{"compound": "wurtzite Al0.75Sc0.25N alloyed with Zn at 2.08% of the metal sites and O at 2.08% of the non-metal sites", "system": "zero stress, one Al35Sc12ZnN47O special quasirandom structure (SQS), single-domain", "method": "r2SCAN meta-GGA", "remark": "not checked against measurements", "piezoelectric tensor element e33 [C/m2]": 2.16, "piezoelectric tensor element e31 [C/m2]": -0.69, "piezoelectric tensor element e15 [C/m2]": -0.27, "clamped-film piezoelectric coefficient e31,f [C/m2]": -1.78}
{"compound": "Gd-substituted wurtzite Al0.67Sc0.33N (16.7% cation-site substitution)", "system": "zero stress, one Al24Sc16Gd8N48 special quasirandom structure (SQS), single-domain", "method": "r2SCAN+rVV10", "remark": "not checked against measurements", "piezoelectric tensor element e33 [C/m2]": 2.69, "piezoelectric tensor element e31 [C/m2]": -0.78, "piezoelectric tensor element e15 [C/m2]": -0.28, "clamped-film piezoelectric coefficient e31,f [C/m2]": -2.70}
{"compound": "Mg-Sn co-doped wurtzite AlN with 12.5% Mg and 12.5% Sn on the cation sites", "system": "zero stress, one Al36Mg6Sn6N48 special quasirandom structure (SQS), single-domain", "method": "HSE06 hybrid DFT", "remark": "not checked against measurements", "piezoelectric tensor element e33 [C/m2]": 1.61, "piezoelectric tensor element e31 [C/m2]": -0.64, "piezoelectric tensor element e15 [C/m2]": -0.35, "clamped-film piezoelectric coefficient e31,f [C/m2]": -1.17}
{"compound": "Ca-Hf co-doped wurtzite AlN with 8.33% Ca and 8.33% Hf on the cation sites", "system": "(0001) film, 0% biaxial strain, one Al40Ca4Hf4N48 SQS, single-domain", "method": "DFT-LDA", "remark": "not checked against measurements", "piezoelectric tensor element e33 [C/m2]": 1.91, "piezoelectric tensor element e31 [C/m2]": -0.71, "piezoelectric tensor element e15 [C/m2]": -0.38, "clamped-film piezoelectric coefficient e31,f [C/m2]": -1.57}
{"compound": "B-substituted wurtzite GaN (8.33% cation-site substitution)", "system": "(0001) film, +1% biaxial strain, one Ga44B4N48 SQS, single-domain", "method": "r2SCAN+rVV10", "remark": "not checked against measurements", "piezoelectric tensor element e33 [C/m2]": 0.76, "piezoelectric tensor element e31 [C/m2]": -0.28, "piezoelectric tensor element e15 [C/m2]": -0.19, "clamped-film piezoelectric coefficient e31,f [C/m2]": -0.47}
{"compound": "wz-AlN with La on 25% of all cation sites, ordered into alternate cation layers along c", "system": "Al36La12N48 supercell, cell relaxed to zero stress, no domain walls", "method": "DFT (PBEsol)", "remark": "not checked against measurements", "piezoelectric tensor element e33 [C/m2]": 0.89, "piezoelectric tensor element e31 [C/m2]": -0.43, "piezoelectric tensor element e15 [C/m2]": -0.64, "clamped-film piezoelectric coefficient e31,f [C/m2]": -0.74}
{"compound": "wurtzite AlN with Mg on 12.5% of the cation sites and Zr on 12.5% of the cation sites", "system": "stress-free, one quasi-random Al36Mg6Zr6N48 cell, single domain", "method": "HSE06 hybrid DFT", "remark": "not checked against measurements", "piezoelectric tensor element e33 [C/m2]": 2.47, "piezoelectric tensor element e31 [C/m2]": -0.74, "piezoelectric tensor element e15 [C/m2]": -0.27, "clamped-film piezoelectric coefficient e31,f [C/m2]": -1.97}
{"compound": "polar Pca2₁ ZrO2 with cation-site Nb and anion-site N fractions of 3.12% and 1.56% respectively", "system": "unstressed, one Zr31NbO63N special quasi-random structure, single-domain, long axis labelled 1, positive 3 along the polarization relative to the fluorite parent phase", "method": "r2SCAN meta-GGA", "remark": "not checked against measurements", "piezoelectric tensor element e33 [C/m2]": -1.50, "piezoelectric tensor element e31 [C/m2]": -2.19, "piezoelectric tensor element e32 [C/m2]": -2.04, "piezoelectric tensor element e15 [C/m2]": -0.35, "piezoelectric tensor element e24 [C/m2]": 0.79}